First-principles data

crystal, case, functional, Te 5p AO contribution to the excess-electron MO (optimized anion) [%], S 3p AO contribution to the excess-electron MO (optimized anion) [%], root-mean-square radius of the excess electron's orbital at the optimized anion geometry [Å]
gaseous Te(SH)2, name: bis(sulfanyl)tellurium, ωB97M-V//ωB97X-D3(BJ), 54, 41, 2.3
gaseous Te(SMe)2, name: bis(methanethiolato)tellurium, ωB97M-V//ωB97X-D3(BJ), 48, 43, 2.4